Formula, Symmetry, System, Functional, Result
ordered ScSb0.8As0.2, #139, 121Sb Mössbauer spectroscopy, r2SCAN, mean IS (vs. InSb) 1.26 mm/s
CaMg4Au2, P42/mnm, -, r2SCAN, hyperbolic bandwidth 0.00 eV; average interband dielectric loss factor ε″ over the 800–2500 nm band 53
C2H6Te2, #15, -, r2SCAN+rVV10, n-type DOS effective mass 2.2 m0; effective density of states at the conduction band edge at room temperature 8.4e+19 per cm³; energy distance from the lowest conduction band to the next 1.30 eV; effective mass of holes 0.92 m0; mdh* 1.9 m0; valence band effective density of states Nv at room temperature 6.5e+19 per cm³
PtCe, #63, -, r2SCAN, L* 72; a* 0.00; b* value -5; CIELAB chroma C* 5
Ni9Mn2Nb, #123, -, r2SCAN, mean Bader charge on niobium atoms 1.27 e; mean Bader charge on manganese atoms 0.69 e; mean Bader charge on nickel atoms -0.29 e
Ce3InC, Pm-3m, -, r2SCAN, elastic constant C11 126 GPa; elastic constant C12 22.0 GPa; elastic constant C44 42.1 GPa
C12H8MnN2Se3Sn, #2, -, r2SCAN+rVV10, "ratio of bulk to shear moduli (K/G) 2.36; P-wave velocity VP 2.70 km s⁻¹; transverse speed of sound 1.40 km s⁻¹; average sound speed v_avg 1.57 km s⁻¹; Debye temperature 194 K; κL,min 0.53 W m⁻¹ K⁻¹"
In3CuBa, #107, -, r2SCAN, number of electrons in occupied 5p states per In atom 2.3; EF-referenced center of mass of the occupied In 5p partial DOS -2.46 eV
C12H8CuN10, #14, -, HSE06, computed min. direct gap 4.00 eV
HfZrV2As2, I4mm, -, r2SCAN, minimum V–As interatomic distance 2.60 angstrom; minimum Hf–As interatomic distance 2.73 angstrom; minimum Zr–As interatomic distance 2.73 angstrom
SnMg2LaSi, #107, -, r2SCAN, average interband dielectric loss factor ε″ over the 800–2500 nm band 23
Sn2Pd2Sc, #59, -, r2SCAN, Fermi-level DOS projected onto Sc 3d orbitals (per eV per Sc atom) 0.51; Fermi-level DOS projected onto Pd 4d orbitals (per eV per Pd atom) 0.14; Fermi-level DOS projected onto Sn 5s orbitals (per eV per Sn atom) 0.064; Fermi-level DOS projected onto Sn 5p orbitals (per eV per Sn atom) 0.29
BaMg5Si3, Cmcm, -, r2SCAN, "Drude plasma energy ħΩ_p 0.38 eV; r.m.s. Fermi speed 2.36 ×10⁵ m/s; product of electrical resistivity ρ and carrier mean free path λ 853 ×10⁻¹⁶ Ω m²; ωp,min 0.29 eV; maximum plasma frequency 0.49 eV; product of resistivity and electron mean free path along the most favourable axis 585 ×10⁻¹⁶ Ω m²"
InAgMg6, #187, -, r2SCAN, interband ε2 at 0.5 eV 102; interband ε2 at 0.75 eV 113; interband ε2 at 1 eV 74; interband ε2 at 1.25 eV 54; interband ε2 at 1.5 eV 37; interband ε2 at 2 eV 21
MoCuO4, #2, -, r2SCAN+U, average Bader volume per Cu atom 9.3 Å3; average Bader volume per Mo atom 9.5 Å3; average Bader volume per O atom 14.1 Å3
CrCs2P3O10, #14, -, r2SCAN+U, Vzz(Cr) -0.61 ×10²¹ V/m²; η of the EFG at Cr 0.72; Cr NQCC (absolute value) 2.20 MHz; highest pure quadrupole resonance frequency of chromium 1.19 MHz
C16H18ClNO3, #4, -, r2SCAN+rVV10, Cl NQCC (absolute value) 68.7 MHz; highest pure quadrupole resonance frequency of chlorine 34.4 MHz
Zr3Te2, #139, -, r2SCAN+rVV10, "Drude plasma energy ħΩ_p 2.98 eV; r.m.s. Fermi speed 4.81 ×10⁵ m/s; product of electrical resistivity ρ and carrier mean free path λ 27.5 ×10⁻¹⁶ Ω m²; ωp,min 1.17 eV; maximum plasma frequency 3.55 eV; product of resistivity and electron mean free path along the most favourable axis 19.4 ×10⁻¹⁶ Ω m²"
IrTa3, #223, -, r2SCAN, number of electrons in occupied 5d states per Ta atom 4.0; EF-referenced center of mass of the occupied Ta 5d partial DOS -2.65 eV; number of electrons in occupied 5d states per Ir atom 7.8; EF-referenced center of mass of the occupied Ir 5d partial DOS -3.76 eV
LaScZn17, R3m, -, r2SCAN, dNN(Zn–Zn) 2.54 angstrom; minimum Sc–Zn interatomic distance 2.97 angstrom; minimum La–Zn interatomic distance 3.15 angstrom
C9H6FNO3S, #2, -, r2SCAN+rVV10, conduction-band effective mass 5.10 m0
EuSr2SbBr3, #123, -, r2SCAN+rVV10, Eu spin moment magnitude (with SOC) 6.90 μ_B
Sr2LaZn2As4, C2/m, -, r2SCAN+rVV10, elastic constant C11 120 GPa; elastic constant C12 30.0 GPa; elastic constant C13 26.2 GPa; elastic constant C22 110 GPa; elastic constant C23 47.3 GPa; elastic constant C33 83.9 GPa
Sn2AgLa8, #12, -, r2SCAN, minimum La–Ag interatomic distance 3.13 angstrom; minimum La–Sn interatomic distance 3.32 angstrom